First-principles data

| Crystal | Space group | Case | Functional | Remark | Result |
|---|---|---|---|---|---|
| Cs4Ca2Cl4IBr3 | Amm2 | -1% uniaxial strain along [010] | DFT (LDA) | - | mean electron mass 0.35 electron masses |
| Nb-Rh-Cu-Al compound NbRh2Cu3Al2 | P3m1 | - | SevenNet-0 (machine-learned potential) | - | shear modulus (Hill average) 25.10 GPa; Young's modulus (Hill average) 71.83 GPa; elastic constant C11 210.0 GPa; elastic constant C12 169.0 GPa; elastic constant C13 133.4 GPa; elastic constant C33 274.4 GPa |
| CFN | Pmmn | at 1.5 GPa | r²SCAN+D3(BJ) | without LO-TO splitting | top optical phonon 2378 cm⁻¹ |
| Zr2MoSn2Se10 | P3m1 | - | hybrid DFT (HSE06) | doubtful: it includes the strain energy of another functional's geometry | energy of formation -0.80 eV per atom |
| beryllium cadmium tin oxide BeCdSnO4 | P-421m | - | PBE0 | - | calculated band gap 2.73 eV |
| HgPbSTe | R3m | - | SevenNet-0 (machine-learned potential) | - | lowest optical phonon at the zone centre (negative if imaginary) 12.88 cm⁻¹ |
| Ir-Pb compound IrPb2 | C2/m | - | MACE-MPA-0 (machine-learned potential) | - | shear modulus (Hill average) 21.51 GPa; Young's modulus (Hill average) 58.85 GPa; Poisson's ratio (Hill average) 0.368; longitudinal speed of sound in a polycrystal 2.702 km/s; transverse speed of sound in a polycrystal 1.234 km/s; elastic Debye temperature 144.0 K |
| HfNb2N | P4/nmm | - | HSE12s+SOC | - | calculated band gap 0.00 eV |
| Ca-Ni-Ga-Sn compound Ca2Ni2GaSn3 | Cm | at 0.5 GPa | SG4 | - | density of states within about 0.2 eV of the Fermi level 0.370 states/eV per atom |
| Fe-Pb compound Fe3Pb | P4mm | - | mBEEF | not the ground state | net moment 0.00 μB per atom |
| SrSn4Se4S | Immm | - | DFT (LDA) | - | calculated smallest direct gap 0.298 eV |
| chromium iron telluride CrFe3Te4 | P-43m | - | DFT-PBEsol | - | volume 22.5 Å³ per atom |
| C6H16B2Cl4N2 | P-1 | +1.5% biaxial strain in the (001) plane | r²SCAN+D3(BJ) | - | energy relative to the unstrained cell 0.304 meV/atom; mean in-plane stress, positive in tension 0.306 GPa |
| magnesium indium hafnium oxide MgIn2HfO6 | R-3 | - | DFT-PBEsol | - | static permittivity 18.2 |
| Ti-Cu-Al compound Ti4CuAl | P4/mmm | - | DFT-PBEsol | - | density of states within about 0.2 eV of the Fermi level 0.928 states/eV per atom |
| Rh-Cu compound RhCu5 | Amm2 | - | PET-OMat-S (machine-learned potential) | - | shear modulus (Hill average) 50.06 GPa; Young's modulus (Hill average) 135.8 GPa; energy relative to the C2/m structure 16.98 meV/atom; Poisson's ratio (Hill average) 0.357; longitudinal speed of sound in a polycrystal 4.876 km/s; transverse speed of sound in a polycrystal 2.301 km/s |
| Sc2FeSn4Ge2 | I4/mmm | - | DFT (r2SCAN) | doubtful | density of states within about 0.2 eV of the Fermi level 0.189 states/eV per atom |
| C4H5N2O3P | P21/c | at 4 GPa | M05-2X | - | calculated smallest direct gap 6.758 eV |
| SSeTl4 | R-3m | - | MACE-MPA-0 (machine-learned potential) | - | energy of formation -0.37 eV per atom |
| Ge3Nb2Si3Zr | C2 | - | DFT-PBEsol | - | energy of formation -0.57 eV per atom |
| indium bromide InBr | Pm-3m | - | WC | - | hole mass (harmonic mean over directions) 0.235 m_e |
| As3O10Sn2 | Cm | on the lattice of Sn2P3O10 | DFT-PBEsol | - | calculated band gap 0.00 eV |
| tantalum vanadium nitride Ta2VN3 | P-6 | - | PET-OMat-S (machine-learned potential) | - | lowest optical phonon at the zone centre (negative if imaginary) 149.6 cm⁻¹ |
| delafossite LaCuO2 | R-3m | +1.6% biaxial strain in the (10-10) plane, other dimensions held | hybrid DFT (HSE06) | doubtful | mean electron mass 0.73 electron masses |
| BaCa2Pb | Cmcm | - | SCAN | - | density of states within about 0.2 eV of the Fermi level 0.411 states/eV per atom |
| lithium tin chloride LiSn2Cl5 | P1 | +3% biaxial strain in the (001) plane, other dimensions held | hybrid DFT (HSE06) | - | calculated smallest direct gap 3.566 eV |
| Pb6S2SeTe3 | C2/m | +1.5% biaxial strain in the (001) plane | DFT (r2SCAN) | - | lattice constant a 7.821 Å; lattice constant b 13.54 Å; lattice constant c 7.599 Å; density 7.772 g/cm³; mean distance to the nearest neighbour 3.096 Å; shortest distance from Pb to its first shell of neighbours 3.041 Å |
| Sn4Si7C | Pm | - | SCAN | doubtful: it includes the strain energy of another functional's geometry | energy of formation 0.37 eV per atom |
| Be2Cd3Se4Te | Imm2 | - | DFT (r2SCAN) | - | bulk modulus 52 GPa |
| barium iron oxide BaFe4O7 | P63/m | +2.25% uniaxial strain along [1-100], other dimensions held | DFT (r2SCAN) | not the ground state | calculated band gap 0.58 eV |
| Sc-Pt-Pd-Ni compound Sc4Pt2PdNi | R-3m | at 12 GPa | DFT-PBEsol | - | volume 15.6 Å³ per atom |
| AsAt3P2Sr6 | C2/m | +2% uniaxial strain along [100] | DFT (r2SCAN) | doubtful | mean electron mass 0.45 electron masses |